hafnium tin molybdenum oxide (HfSnMo2O10) in P-1, triclinic
functional: PBEsol
shear modulus (VRH average): 21.82 GPa
E_VRH: 54.42 GPa
Poisson's ratio (Hill): 0.247
longitudinal sound velocity vl (polycrystalline): 3.743 km/s
transverse sound velocity vt of the polycrystalline aggregate: 2.170 km/s